DFT results

formula	space group	case	functional	cell volume per atom [Å^3/atom]
intermetallic TiV2	Fd-3m, cubic	-1.5% uniaxial strain along [111]	MEAM (force field)	14.9